Calculated properties

Crystal & Symmetry & Case & Method & Remark & Magnetic moment [μ_B/atom] \\
\hline
MnPdPtO6 & P-31c & spins alternating (0001) planes & revPBE0 & - & 0.00 \\
Sr2MnWO6 & P21/c & - & DFT (r2SCAN) & not the ground state & 0.50 \\
V4O9 & Pnma & +1% uniaxial strain along [010] & DFT-LDA & - & 0.13 \\
CoNiCu3 & Imm2 & at 20 GPa & DFT-LDA & - & 0.32 \\
C15 NpRu2 & - & - & DFT (r2SCAN) & doubtful & 0.79 \\
CoCrS2Br2 & - & sheet & DFT (r2SCAN) & - & 0.50 \\
gamma′-AlCo3 & - & +1.5% biaxial strain in the (001) plane & HLE17 & - & 1.06 \\
CoPd2 & Cmcm & spins parallel & WC & - & 0.89 \\